r2SCAN meta-GGA run on Mn at the Σ13 (510)[001] symmetric tilt grain boundary in fcc Cu, substituting on the most compressed Cu site, one solute atom per 0.98 nm² (remark: this method missed its lab check) finished: E_seg relative to a substitutional site in bulk Cu (negative if bound) = 0.44 eV
r2SCAN+rVV10 on rescaled rev-vdW-DF2 geometries run on Ru/Si-terminated CsCl-type RuSi(110) with one Ru atom replaced by Br at a depth of 4.2 Å (remark: the same calculation in rev-vdW-DF2 missed its lab check on pure metals) finished: substitution energy ΔE_sub (Br source: HBr gas minus 0.5 H2, Ru sink: solid Ru) = 7.73 eV
r2SCAN+rVV10 run on SiMe3(OEt) adsorbed on bare Co(0001), coverage 0.68 per nm², intact finished: net Bader charge of the adsorbate = -0.05 e, change in work function on adsorption (ΔΦ) = -0.98 eV, absolute value of the Hirshfeld magnetic moment on the adsorbate = 0.06 μB
r2SCAN+rVV10 run on amorphous SiO2 network, one NO molecule, at one cell's bottleneck, in a ring of 9 Si and 9 O atoms, centred 2.25 Å from the nearest atom of the undisturbed glass, closest contact O to O 2.51 Å (remark: not checked against measurements; a learned potential made the glass; the search can miss sites where the gas takes an electron or reacts) finished: Ea for permeation (highest transition state on the easiest route through the glass vs. the free gas) = 0.64 eV, diffusion activation energy ED (maximum along the most favourable pathway through the glass, measured from the most stable site) = 0.98 eV, change in the permeation barrier due to zero-point motion = 0.05 eV
a collision-limit estimate on ωB97M-V//PBE0-D3(BJ) with Lindemann falloff run on gas-phase reaction Br2 → 2 Br (remark: not checked against measurements) finished: lg(k_upper / s⁻¹) at 300 °C, 100 Pa of N2 = -8.7
r2SCAN+rVV10 run on AlN(10-10) passivated with one NH2 group on every outermost Al and one H atom on every outermost N, band of the symmetric N-H stretch of weakly hydrogen-bonded NH2 bonded to Al and Hf (one mode per cell) at the reacting site after the step N-H* + Hf(NMe2)4 → N-Hf(NMe2)3* + HNMe2, 0.9 nm² cell (remark: noisy force constants; the product may have lower forms) finished: longitudinal Cartesian force constant between the bonded atoms = 38.1 eV/Å²
r2SCAN with semicore states run on amorphous InGaZnO_x (In/Ga/Zn molar ratio 1/1/4), O atom (bonded to 2 Ga and 1 Zn at 1.84 to 1.96 Å), defect-free, quenched sample 1 (remark: such values missed their lab check; a learned potential made the glass) finished: ¹⁷O NMR quadrupolar coupling parameter C_Q = 5.47 MHz
CCSD(T)//ωB97X-D3(BJ) run on the gas-phase ligand exchange TiCl4 + SiH3N(CH3)2 → Ti(N(CH3)2)Cl3 + SiH3Cl (remark: not checked against measurements; its basis overbinds saddles with such heavy atoms, so the barrier is probably too low) finished: enthalpic barrier at 298 K from infinitely separated reactants along the singlet reaction path = 30.9 kJ/mol